[DFT-HSE06] tetragonal (P42/nmc) Hf0.5Zr0.5O2 with Y on 18.8% of the cation sites and compensating vacancies on 4.69% of the O sites, stress-free, one quasi-random Hf13Zr13Y6O61 cell (remark: not checked against measurements; the tetragonal cell is distorted, and is tetragonal only on average; nearer to cubic than to tetragonal): computed band gap (counting any defect levels) = 5.64 eV
[DFT-HSE06] ZrO2 in the monoclinic P21/c phase, Gd substituting on 3.12% of cation sites and F on 1.56% of anion sites, stress-free, one quasi-random Zr31GdO63F cell (remark: not checked against measurements; 4f levels left out): computed band gap (counting any defect levels) = 5.34 eV
[HSE06 on r²SCAN+rVV10 geometries] antipolar orthorhombic (Pbca) HfO2 with Ba on 9.38% of the cation sites and compensating vacancies on 4.69% of the O sites, stress-free, one quasi-random Hf29Ba3O61 cell (remark: not checked against measurements): computed band gap (counting any defect levels) = 5.35 eV
[r²SCAN+rVV10] AbA CaC AbA BcB stacking configuration of 4-layer MoSe2, sites lettered from the bottom, anions in capitals (remark: not checked against measurements): computed band gap = 1.13 eV
[DFT-r2SCAN] monoclinic Hf0.5Zr0.5O2, space group P21/c, doped with cadmium (6.25% of cation sites) and containing 3.12% compensating oxygen vacancies, stress-free, one quasi-random Hf15Zr15Cd2O62 cell (remark: not checked against measurements): computed band gap (counting any defect levels) = 4.04 eV
[DFT-r2SCAN] P42/nmc HfO2 containing 6.25 cation% Gd, 3.12 cation% Si and compensating vacancies on 1.56% of O sites, stress-free, one quasi-random Hf29Gd2SiO63 cell (remark: not checked against measurements; the tetragonal cell is distorted, and is tetragonal only on average; 4f levels left out): computed band gap (counting any defect levels) = 4.84 eV
[HSE06 on r²SCAN+rVV10 geometries] wz-Al0.67Sc0.33N with Ti and compensating vacancies on 12.5% and 4.17% of the cation lattice sites, respectively, stress-free, one quasi-random Al24Sc16Ti6N48 cell, uniform polarization reversal through the layered hexagonal structure: computed band gap (at the transition state) = 2.55 eV
[HSE06 on r²SCAN+rVV10 geometries] w-AlN:Ga with Ga at 16.7% of cation sites, stress-free, one quasi-random Al40Ga8N48 cell (remark: this method missed its lab check): computed band gap (counting any defect levels) = 5.16 eV
[DFT (LDA)] Hf0.5Zr0.5O2, polar orthorhombic phase (Pca21), clamped to the polar phase's (001) plane at +2% biaxial strain, in its own lowest orientation, one quasi-random Hf16Zr16O64 cell (remark: not checked against measurements): computed band gap = 3.95 eV
[r²SCAN+rVV10] Hf0.5Zr0.5O2 (polar orthorhombic Pca2₁) doped with La on 18.8% of the cation sublattice and charge-balanced by vacancies on 4.69% of O sites, stress-free, one quasi-random Hf13Zr13La6O61 cell (remark: not checked against measurements; the polar phase is strongly distorted): computed band gap (counting any defect levels) = 4.08 eV
[HSE06 on r²SCAN+rVV10 geometries] a stack of WS2, MoS2 and WS2 (bottom to top) in AbA BcB CbC stacking, sites lettered from the bottom, anions in capitals, strained to a common lattice (remark: not checked against measurements): computed band gap = 1.53 eV
[HSE06 on r²SCAN+rVV10 geometries] HfO2 in the antipolar orthorhombic phase, space group Pbca (No. 61), clamped to the polar phase's (101) plane at 0% biaxial strain, in its own lowest orientation (remark: not checked against measurements): computed band gap = 6.04 eV
[DFT-r2SCAN] charge-compensated Y/Gd co-doped polar orthorhombic Hf0.5Zr0.5O2 (Pca2_1) with Y on 3.12% and Gd on 3.12% of cation sites and vacancies on 1.56% of O sites, stress-free, one quasi-random Hf15Zr15YGdO63 cell (remark: not checked against measurements; 4f levels left out): computed band gap (counting any defect levels) = 3.83 eV
[HSE06 on r²SCAN+rVV10 geometries] monoclinic (P21/c) HfO2 with Sr on 6.25% of the cation sites and compensating vacancies on 3.12% of the O sites, clamped to the polar phase's (111) plane at +2% biaxial strain, in its own lowest orientation, one quasi-random Hf30Sr2O62 cell (remark: not checked against measurements): computed band gap (counting any defect levels) = 5.06 eV
[HSE06 on r²SCAN+rVV10 geometries] ZrO2 (polar orthorhombic Pca2₁) doped with La on 6.25% of the cation sublattice and charge-balanced by vacancies on 1.56% of O sites, (001) film at -3% biaxial strain, one quasi-random Zr30La2O63 cell (remark: not checked against measurements): computed band gap (counting any defect levels) = 5.11 eV
[r²SCAN+rVV10] perovskite polymorph of CaZrO3, (001) film at -2% biaxial strain, space group P21/m (remark: not checked against measurements): computed band gap = 4.57 eV